First-principles data

Crystal, Space group, System, Theory, Remark, Result, measured
Co6 Ga1 Mn5, P-3m1, (10-10) slab, r²SCAN, -, surface energy 2.47 J m-2, -
CaBiO3, P21/c, (11-2) surface, r2SCAN+rVV10, -, surface energy 1.00 J m-2, -
Fe3 Rh1, P4/mmm, -, r²SCAN, -, crystallographic density D_x 8.90 g/cm^3; energy above the convex hull of competing phases 12 meV atom⁻¹; atomization energy per atom 5.01 eV atom⁻¹; density of states at the Fermi level 0.31 per eV per atom, -
O1 Zn2 Zr3, P4132, (210) slab, r²SCAN, -, surface energy 1.76 J m-2, -
As3 Ga4 Sb1, P-43m, (210) slab, r2SCAN+rVV10, -, surface energy 0.99 J m-2, -
Zr4CoAl, P4/mcc, no spin, r²SCAN, -, crystallographic density D_x 6.31 g/cm^3; atomization energy per atom 5.41 eV atom⁻¹; density of states at the Fermi level 1.386 per eV per atom, -
ScNiBC, P4/nmm, -, "r2SCAN, at 300 K with vibrations", -, "mean atomic volume at T = 300 K (r²SCAN, lattice vibrations included) 10.74 Å3/atom", -
Cu3 P1 S2 Te2, Pmn21, -, r²SCAN, -, shear modulus G 28 GPa; Young's modulus 73 GPa, -
HfAs2 (hafnium diarsenide), Pnma, (101) slab, r2SCAN+rVV10, -, surface energy 1.36 J m-2, -
Al2GeS, I-42d, -, QSGW with the vertex, -, E_g (QSGW with vertex corrections) 2.04 eV; E_g^dir (QSGW + vertex) 2.45 eV, -
Ba2 Ge1 Se2 Te2, P21/m, (10-1) slab, r2SCAN+rVV10, -, surface energy 0.35 J m-2, -
zincblende gallium antimonide, F-43m, temperature: 300, HSE, -, "component of the lattice thermal conductivity tensor along c at 300 K (DFT-HSE06, BTE) 39.48 W/m-K; Δκ_L/κ_L from natural to isotopically pure composition (HSE06, 300 K) 2.46 %", "thermal conductivity = 0.35 W/(cm K), or 35 W/(m K) (zincblende, 300 K)"
La5Ir2, C2/c, -, r²SCAN, the magnetic order is undecided, largest site-resolved magnetic moment 0.04 Bohr magnetons; magnetic polarization J 0.02 T; absolute DOS spin polarization at E_F 6 %; energetic preference for ferromagnetism over the lowest-lying alternative ordering 3 meV per magnetic atom, -
Ba4SI3, R-3m, -, "r2SCAN+rVV10, from the optical spectrum", -, Drude plasma frequency 3.27 eV, -
S1 Sc5 Se5, C2/m, -, r²SCAN, -, magnetization M 0.00 Bohr magnetons per atom, -
Bi1 Gd1 Te3, R3m, -, r²SCAN, -, shear modulus G 15 GPa; Young's modulus 36 GPa, -
15R-ZnS, R3m, -, phonons at Γ and the response to a field (r2SCAN+rVV10), -, static relative permittivity supplied to AMSET 8.3; effective polar-mode energy E_po 43 meV, -
Bi3 Pr4, I-43d, -, "r2SCAN+rVV10, Reuss's bound at 300 K", -, Reuss-averaged bulk modulus B_R at 300 K (r2SCAN+vdW) 54.4 GPa, -
L12 Cu3Al, Pm-3m, -, r²SCAN, -, current spin polarisation (positive for majority spin) 0.00 %; lowest plasma frequency ω_p along any direction 9.27 eV; maximum plasma frequency over all directions 9.27 eV; ρλ product 6.9 10⁻¹⁶ Ω m²; (ρλ)_min (best transport axis) 6.9 10⁻¹⁶ Ω m²; ρλ along the worst axis 6.9 10⁻¹⁶ Ω m², -
CuInF6, R-3, -, r2SCAN+U, -, volume 12.4 Å3/atom, -
Bi5 Sc6 Te1, P-62m, -, r²SCAN, -, logarithmic average phonon frequency ω_log in r2SCAN 18.3 meV; r2SCAN product λ⟨ω²⟩ of EPC constant and mean square phonon frequency 58 meV², -
Au1 Ba2 O4 Sc1, P4/mmm, -, "HSE06, on the structure from r2SCAN, of the electrons alone, at long wavelengths", -, optical birefringence from the HSE06 hybrid functional 0.096; n_HSE06 2.049, -
As3 Cd2 Sb1 Si2, C2, -, Boltzmann equation in r2SCAN, -, "off-diagonal share of the lattice thermal conductivity at 300 K from r2SCAN Boltzmann transport 1.30 %; ratio of largest to smallest principal lattice thermal conductivity at 300 K from the phonon Boltzmann equation at the r²SCAN level 1.14; r2SCAN BTE phonon thermal conductivity κ_ph in the direction of poorest heat conduction at 300 K 5.45 W/m-K; average relative linewidth ⟨Γ/ω⟩ at 300 K from the r2SCAN phonon Boltzmann equation 1.17 %; r2SCAN BTE lattice thermal conductivity at 300 K, averaged over x, y and z 5.71 W/m-K", -
inverse spinel magnesium gallate, Imma, -, HSE, -, theoretical smallest direct gap 4.55 eV, -
Ir3 Lu2 Si5, Ibam, -, "phonons alone in r2SCAN, at 300 K", -, r2SCAN electron mean free path at 300 K 3.3 nm, -
V2As24O41, P222, -, r²SCAN, -, volume 12.9 Å3/atom, -
Cu1 Rh3 Zn4, I4/mmm, -, r²SCAN, -, crystallographic density D_x 10.05 g/cm^3; energy above the convex hull of competing phases -2 meV atom⁻¹; atomization energy per atom 3.68 eV atom⁻¹; density of states at the Fermi level 0.25 per eV per atom, -
I2 O5 Sb4, P21/c, (100) slab, r2SCAN+rVV10, -, surface energy 0.24 J m-2, -
Bi1 O4 Ru1, P21/c, -, r²SCAN, -, crystallographic density D_x 8.20 g/cm^3; energy above the convex hull of competing phases -19 meV atom⁻¹; atomization energy per atom 4.50 eV atom⁻¹, -
Ca2 Cu1 Ni2, Immm, -, r²SCAN, -, second-largest principal plasma energy ħω_p as a fraction of the largest 0.91; solar-weighted absorptance of a planar surface 44 %; daylight transmittance at a film thickness of 10 nm 31 %; Q_LSP (−ε′/ε″) at 633 nm 0.10; reflectivity at 633 nm 51 %; difference in reflectivity between polarization directions at a wavelength of 633 nm 19 points, -
Ba2ScSbO6, Fm-3m, -, r²SCAN, -, largest principal value of the lattice thermal conductivity tensor at 300 K calculated with the r²SCAN functional 8.98 W/m-K, -
Ca2Pd4As3, I-4m2, -, r²SCAN, -, volume 19.7 Å3/atom, -